* As1 Rh1 Sb1 (space group No. 14): DFT-HSE06 complexity factor of the holes in HSE06 5.4, hole mass in HSE06, in the lightest direction 0.24 mₑ, hole mass in HSE06, in the heaviest direction 0.90 mₑ, least vertical distance from the holes' band to the next, near its edge, in HSE06 0.04 eV, assured complexity factor of the holes in HSE06 2.9, assured density-of-states mass of the holes in HSE06 0.65 mₑ
* As16 P16 Si16 Tl1 Zn15 (space group No. 5): r2SCANh magnetic moment 0.0 μB/atom
* Ge1 Pt3 (space group No. 140), (211) surface: DFT-r2SCAN work function 5.2 eV
* Ag5 Al7 Ba1 (space group No. 44): DFT-r2SCAN bulk modulus 79 GPa
* Ag2 F7 Zr1 (space group No. 14): DFT-HSE06 theoretical least direct gap 0.58 eV
* B2 Ni5 (space group No. 15): DFT-PBEsol formation energy -0.3 eV/atom
* Ta3V6C6O (space group P-31m), no spin: DFT-r2SCAN volume 11 Å³/atom
* Fe2MnSi (space group Fm-3m), (110) surface, slab: large: DFT-r2SCAN adsorption energy of C by r2SCAN 1.38 eV, adsorption energy of O by r2SCAN -1.56 eV, adsorption energy of C less that of O by r2SCAN 2.94 eV
* As32 Be8 Cd7 Hg1 Si16 (space group No. 82): r2SCANh volume 21 Å³/atom
* Cs5 I2 P2 (space group No. 64), (112) surface: r2SCAN+rVV10 (remark: may be polar) surface energy 0.3 J/m2
* O5 Pa1 Sb1 (space group No. 15): DFT-HSE06 theoretical least direct gap 4.65 eV
* Ca1 In2 Se4 (space group No. 70): r2SCAN+rVV10 density 5.04 g/cm³, energy above competing phases 16 meV/atom, cohesive energy 3.74 eV/atom
* As3 Se1 Zr2 (space group No. 129): DFT-r2SCAN shear modulus 51 GPa, Young's modulus 133 GPa
* As1 Cd2 Sb3 Sn2 (space group No. 5): the study of doping limits (r2SCAN+rVV10, against HSE06's band edges) n-type doping limit below the conduction-band bottom -0.50 eV, p-type doping limit above the valence-band top -0.15 eV
* Ag7 Ga1 (space group No. 123): DFT-r2SCAN magnetic moment 0.0 μB/atom
* O4 Sr2 Ta1 (space group No. 139): r2SCAN+rVV10 bulk modulus 150 GPa